Calculated properties

Within Boltzmann equation in the hybrid HSE06+D3, NiHfBr<sub>6</sub> (P-31c) (remark: without scattering by spins) is found to have a HSE06 anisotropy ratio (max/min) of the lattice thermal conductivity at 300 K of 2.99, a lowest principal lattice thermal conductivity κ<sub>lat</sub> at T = 300 K with the HSE06 hybrid functional of 0.64 W/m·K and an average lattice thermal conductivity at 300 K from the Boltzmann transport equation (HSE06) of 1.48 W/m·K.